Within r2SCAN, gold incorporated on the copper sublattice in Nb₃Mo₃CuAl (space group No. 146) (on 1 of 4 sublattice sites) is found to have an electronic DOS in a window of about ±0.4 eV centered on the Fermi energy of 1.013 states/eV per atom.
Within r2SCAN, BaMnFeAs₂ (space group No. 119) is found to have a unit-cell parameter a of 4.162 Å and a length of lattice vector c of 12.88 Å.
The (110) face of Ru₂AuAl₃ (space group No. 123) (6.5 Å slab) was studied in HSE06 (remark: doubtful: it includes the strain energy of another functional's geometry), where its surface energy per unit area equals 1.97 J/m2.
Within PBEsol, Au substituting for Ag (next to 11 Ag and 1 Al) in Ag6Al (space group C2/m) (1 in 24) is found to have an electronic DOS in a window of about ±0.4 eV centered on the Fermi energy of 0.273 states/eV per atom.
Within SevenNet-l3i5 (machine-learned potential), BaCaPt2Ga2 (space group P-3m1) is found to have a ΔHf of -0.84 eV/atom.
A neutral vacancy on the tellurium sublattice (site 5 of 5) in Zn₆SeTe₅ (space group No. 8) (36-atom supercell, elemental reference states) was studied in PBEsol, where its formation energy equals 2.99 eV.
Within vdW-DF2, a slab cut parallel to the (112̄0) plane of SrNiSi₂ (approximately 10 Å thick, indexed in the unit cell of the ordered structure) is found to have a theoretical energy band gap of 0.00 eV.
Within HSE06, the (112̄0) face of AgBr₃ (space group No. 166) (4.2 Å slab) is found to have a theoretical Eg (direct) of 2.687 eV.
The (11-20) surface of Cd3HgS2Te2 (space group P3m1) (8.7 Å film) was studied in PBEsol, where its surface energy per unit area equals 0.18 J/m2.
The (100) face of Ag₂Zn₂Sn (space group No. 127) (3.9 Å slab) was studied in HSE06, where its theoretical energy band gap equals 0.00 eV.
Within HSE06, the neutral iridium self-interstitial in LaIrCoO₆ (space group No. 149) (cell size N_atoms = 27) is found to have an electronic DOS in a window of about ±0.4 eV centered on the Fermi energy of 0.005 states/eV per atom, a cell spin magnetic moment of 6 Bohr magnetons and a highest spin magnetic moment among all atomic sites of 0.935 Bohr magnetons.
Within HSE06, neutral antisite palladium on the aluminum sublattice in Pt₂PdAl (space group No. 127) (32-atom supercell, elemental reference states) (remark: doubtful: it includes the strain energy of another functional's geometry) is found to have a formation energy of 3.71 eV.
Within r2SCAN, gold incorporated on the titanium sublattice in L12 TiPt₃ (11.1% Au-doped) is found to have an electronic DOS in a window of about ±0.4 eV centered on the Fermi energy of 0.420 states/eV per atom.
The (010) surface of HfPd6Zn5 (space group Cmmm) (18.1 Å film) was studied in PBEsol, where its electronic DOS in a window of about ±0.2 eV centered on the Fermi energy equals 0.456 states/eV per atom.
Within TASK, a slab cut parallel to the (110) plane of ZrPd₂In (roughly 7 angstroms thick) is found to have an electronic DOS in a window of about ±0.2 eV centered on the Fermi energy of 0.621 states/eV per atom.
Experimentally, Mg2SiO4 (forsterite, Pnma) has a band gap of 8.7 eV (300 K, normal-incidence specular reflectance). Within HSE06, Mg₂SiO₄ (space group No. 164) is found to have a theoretical width of the largest electronic gap close to EF of 6.662 eV and a theoretical energy of the lowest unoccupied state relative to the highest occupied state of 6.662 eV.
Within r2SCAN, the (112̄0) face of Hf₂GeN (space group No. 194) (6.4 Å slab) is found to have a surface energy per unit area of 1.73 J/m2.
A neutral Ta-on-W antisite (next to 1 Mo and 7 Ta) in Ta5W6Mo (space group Immm) (24-atom cell) was studied in r2SCAN, where its electronic DOS in a window of about ±0.4 eV centered on the Fermi energy equals 0.639 states/eV per atom.
Sr₂NiRu₃Ge₄ (space group No. 21) was studied in r2SCAN, where its average distance from Ni to its 4 nearest neighbors equals 2.415 Å.
Silicon incorporated on the indium sublattice (site 1 of 2) in InAlN₂ (space group No. 25) (on 1 of 12 sublattice sites) was studied in r2SCAN, where its unit-cell parameter a equals 3.267 Å, its lattice constant b equals 10.00 Å, its length of lattice vector c equals 4.616 Å, its average distance from the dopant site to its 4 nearest neighbors equals 1.782 Å and its relative change in volume per atom equals -1.653 %.
MgZnGeSiAs₄ (space group No. 82) was studied in r2SCAN, where its Debye temperature from elastic constants equals 336.1 K.
Within PBEsol, hafnium incorporated on the zirconium sublattice (15-fold site) in Zr₅Ge₃ (space group No. 193) (on 1 of 20 sublattice sites) is found to have an electronic DOS in a window of about ±0.4 eV centered on the Fermi energy of 0.536 states/eV per atom.
An atomically thin sheet of MgPt₃O₈ (space group No. 166) (2-layer-thick film) was studied in LDA, where its work function φ equals 7.48 eV.
Within HSE06, Fe₄Co₄Si₃Ge (space group No. 6) is found to have a theoretical energy band gap of 0.00 eV.
Within HSE06, the (111) face of Ti₂Rh₆B (space group No. 225) (18.0 Å slab) (remark: doubtful: it includes the strain energy of another functional's geometry) is found to have a surface energy per unit area of 2.51 J/m2.
The (112̄0) face of YHf₂N₃ (space group No. 164) (8.1 Å slab) was studied in PBEsol, where its electronic DOS in a window of about ±0.2 eV centered on the Fermi energy equals 0.436 states/eV per atom.
YSc₂Hf₃N₆ (space group No. 12) was studied in r2SCAN, where its electronic DOS in a window of about ±0.4 eV centered on the Fermi energy equals 0.232 states/eV per atom.
Within r2SCAN, Al substituting for Si in BaCaCu2Si2 (space group P-3m1) (1 in 8) (remark: doubtful) is found to have an electronic DOS in a window of about ±0.4 eV centered on the Fermi energy of 0.553 states/eV per atom.
Within WC, P substituting for Sb in LaZnSbS (space group R-3m) (1 in 8) is found to have a theoretical energy of the lowest unoccupied state relative to the highest occupied state of 0.000 eV.
Within r2SCAN+rVV10, an atomically thin sheet of Ga₄Se₃S (space group No. 12) (number of layers: 1) is found to have a CBM effective mass of 0.29 mₑ.
The (010) face of Mg₂ZrO₄ (space group No. 12) (6.6 Å slab) was studied in optB86b-vdW, where its electron affinity (EA) equals 2.34 eV.
Within r2SCAN, La₃Pt₂Ge₄ (space group No. 12) is found to have an electronic DOS in a window of about ±0.4 eV centered on the Fermi energy of 0.466 states/eV per atom.